Q: What does HSE06 hybrid DFT give for BiHgOS in No. 12?
A: The calculated lowest direct bandgap is 2.48 eV.